First-principles data

| compound | space group | method | net magnetic moment μ [Bohr magnetons per atom] |
|---|---|---|---|
| Zr5Al6C9 | R-3m | r2SCAN | 0.00 |
| TiSi7C8 | F-43m | r2SCAN+rVV10 | 0.00 |
| Ba$_5$Sn$_4$O$_{13}$ | P4/mmm | r2SCAN | 0.00 |
| TiS | P$\bar{6}$m2 | r2SCAN | 0.00 |
| Ga$_2$TeSe | P6$_3$mc | HSE06+D3 | 0.00 |
| Ti$_3$NbTc$_4$ | I4/mmm | r2SCAN | 0.00 |
| CoPt$_4$Ga$_2$ | Ibam | r2SCAN | 0.00 |
| TiV2Tc2 | P4/mmm | r2SCAN | 0.00 |